First-principles data

[r2SCAN+rVV10] methyl-functionalized amorphous SiO₂ (model of SiOCH) with 2.8 Si-CH₃/nm² and 1.4 OH/nm², reaction C2H3O2* + H* → AcOH at a full inhibitor layer of acetic acid (bound by AcOH + OH* → C2H3O2* + H2O; 0.7 per nm²), 1.45 nm² cell (remark: one patch of a glass that a learned potential made; the saddle may be that of another motion; the slab may have a lower form): Bader charge of the reacting Si atom at the transition state = 3.33 e, Bader charge of the reacting H atom at the transition state = 0.61 e
[r2SCAN+rVV10] amorphous Si₃N₄ with 4.3 NH₂ and 4.3 NH per 100 Å² of surface, reaction [C2H3O2]* + Hf(OiPr)4 → OiPr* + [C2H3O2]Hf(OiPr)3 (Hf(OiPr)4 = tetraisopropoxohafnium) at a full inhibitor layer of acetic acid (bound by AcOH + NH2* → C2H3O2* + NH3; 4.3 per nm²), 1.16 nm² cell (remark: one patch of a glass that a learned potential made; the slab has a lower form): Bader charge of the reacting Si atom at the transition state = 3.20 e, Bader charge of the reacting Hf atom at the transition state = 2.65 e
[r2SCAN+rVV10] clean (0001) surface of ruthenium, reaction Si(nBu)(OH)3 → Si(nBu)(OH)2* + OH* (Si(nBu)(OH)3 = butyltrihydroxysilane), 1.01 nm² cell: Bader charge of the reacting Si atom at the transition state = 2.43 e, Bader charge of the reacting O atom at the transition state = -1.19 e
[r2SCAN+rVV10] hydroxylated monoclinic ZrO₂ (-111) surface with a bridging OH density of 4.5 nm⁻², reaction O-[C4H12NSi]* + MoO2Cl2 → O-MoOCl2(O[C4H12NSi])* at a full inhibitor layer of bis(dimethylamino)dimethylsilane (bound by SiMe2(NMe2)2 + H* → SiC4H12N* + C2H7N; 2.3 per nm²), less one molecule per cell,, 1.33 nm² cell: Bader charge of the reacting Si atom at the transition state = 3.08 e, Bader charge of the reacting Mo atom at the transition state = 2.62 e
[r2SCAN+rVV10] otherwise H-covered (11-20) surface of 4H-SiC, reaction C2H5* → H* + C2H4(g) (β-hydride elimination; the group's β H atom goes to the Si atom that bore the alkyl) at two bonded surface atoms (Si-C2H5 and C-H), 1.07 nm² cell: Bader charge of the reacting Si atom at the transition state = 2.80 e, Bader charge of the reacting H atom at the transition state = -0.41 e
[r2SCAN+rVV10] a-Al₂O₃ with a surface OH coverage of 7.2 per nm², reaction O-H* + SiH3Me → O-SiH2Me* + H2 (SiH3Me = methylsilane), 1.11 nm² cell (remark: one patch of a glass that a learned potential made; other bonds change too; the slab has a lower form): Bader charge of the reacting Si atom at the transition state = 2.97 e